Simulation summary

r2SCAN gives NiCoF4 (space group No. 14) a G of 55 GPa and a modulus of elasticity of 145 GPa.
r2SCAN gives Zn3Al2Se6 (space group No. 146) a G of 26 GPa and a modulus of elasticity of 66 GPa.